First-principles data

[r²SCAN] NaYZn2F8 [I422, no. 97]: formation energy = -3.25 eV per atom